W (space group Pm-3n), Ti substituting for W (14-fold site), 12.5% Ti; GGA-PBEsol; density of states within about 0.4 eV of the Fermi energy 0.656 states/eV per atom